Simulation summary

* tetragonal lanthanum titanium nitride (LaTiN2) (P4/nmm): DFT-r2SCAN total magnetic moment per atom 0.00 Bohr magnetons per atom
* hexagonal chromium gallium carbide (Cr3GaC2) (P6_3/mmc): DFT-PBEsol total magnetic moment per atom 0.25 Bohr magnetons per atom
* tetragonal Mg5GaSn intermetallic (P4/mmm): DFT-r2SCAN total magnetic moment per atom 0.00 Bohr magnetons per atom
* rhombohedral indium tin selenide (In4SnSe8) (R3m): r²SCANh total magnetic moment per atom 0.00 Bohr magnetons per atom
* monoclinic WSn7Ag16Se16S8 (Pm): r²SCAN+rVV10 total magnetic moment per atom 0.00 Bohr magnetons per atom
* tetragonal Co8Ni23Cu intermetallic (P4/mmm): DFT-r2SCAN total magnetic moment per atom 1.02 Bohr magnetons per atom
* tetragonal In3AgSb2Te2 (P-4m2): DFT-r2SCAN total magnetic moment per atom 0.00 Bohr magnetons per atom
* trigonal strontium tin oxide (Sr9Sn3O2) (P-3m1): DFT-r2SCAN total magnetic moment per atom 0.00 Bohr magnetons per atom
* monoclinic Y3RhGa3 intermetallic (C2/m): DFT-r2SCAN total magnetic moment per atom 0.00 Bohr magnetons per atom
* hexagonal scandium indium telluride (Sc10In3Te3) (P-62m): r²SCAN+rVV10 total magnetic moment per atom 0.00 Bohr magnetons per atom
* orthorhombic strontium magnesium oxide (SrMg2O3) (Immm): PBE0 total magnetic moment per atom 0.00 Bohr magnetons per atom
* Ti3ON3 (I-43m): DFT-r2SCAN total magnetic moment per atom 0.00 Bohr magnetons per atom
* barium hexaferrite (BaFe12O19): r²SCAN+U total magnetic moment per atom 0.62 Bohr magnetons per atom [measured: saturation moment per atom = 0.625 μB (M-type hexaferrite, magnetoplumbite)]
* hexagonal LiNiBO3 (lithium nickel borate) (P-6): r²SCAN+U (remark: the magnetic order is undecided) total magnetic moment per atom 0.11 Bohr magnetons per atom
* ScFe6Ga6 (Immm): DFT-r2SCAN total magnetic moment per atom 1.00 Bohr magnetons per atom
* SrTeO3 (P21/m): DFT-HSE06 total magnetic moment per atom 0.00 Bohr magnetons per atom
* orthorhombic lithium rhenium nitride (Li5ReN4) (Pmmn): DFT-r2SCAN total magnetic moment per atom 0.00 Bohr magnetons per atom
* orthorhombic CoAsS (cobalt sulfarsenide) (Pmn2_1): r²SCAN+rVV10 total magnetic moment per atom 0.00 Bohr magnetons per atom
* Ag12BiAl11Se12S12 (P1): r²SCANh total magnetic moment per atom 0.00 Bohr magnetons per atom
* SrAg6Sn2 (P4/mmm): DFT-r2SCAN total magnetic moment per atom 0.00 Bohr magnetons per atom
* tetragonal BaAgTl3 intermetallic (I4mm): DFT-r2SCAN total magnetic moment per atom 0.00 Bohr magnetons per atom
* K3BiAs6Se12 (P-3): r²SCAN+rVV10 total magnetic moment per atom 0.00 Bohr magnetons per atom
* orthorhombic copper tantalum sulfide (CuTa2S4) (Pmc2_1): DFT-r2SCAN total magnetic moment per atom 0.00 Bohr magnetons per atom
* CuCd2GaS4 (Cm): DFT-r2SCAN total magnetic moment per atom 0.00 Bohr magnetons per atom
* monoclinic LaSbO4 (lanthanum orthoantimonate) (P2_1/c): r²SCAN+rVV10 total magnetic moment per atom 0.00 Bohr magnetons per atom
* monoclinic cesium gallium selenide (CsGaSe3) (P2_1/c): DFT-PBEsol total magnetic moment per atom 0.00 Bohr magnetons per atom
* triclinic FeCaAsO5 (P-1): r²SCAN+U total magnetic moment per atom 0.00 Bohr magnetons per atom
* trigonal magnesium manganese telluride (MgMnTe2) (P-3m1): HSEsol total magnetic moment per atom 0.00 Bohr magnetons per atom
* monoclinic radium cobalt oxide (RaCoO3) (C2/m): DFT-r2SCAN (remark: the magnetic order is undecided) total magnetic moment per atom 0.20 Bohr magnetons per atom
* matlockite-type praseodymium oxychloride: r²SCAN+rVV10 (remark: 4f moments left out) total magnetic moment per atom 0.00 Bohr magnetons per atom
* ZrSi2-type hafnium disilicide: DFT-PBEsol total magnetic moment per atom 0.00 Bohr magnetons per atom
* Ca2DyRuO6 (C2/m): r²SCAN+rVV10 (remark: 4f moments left out) total magnetic moment per atom 0.00 Bohr magnetons per atom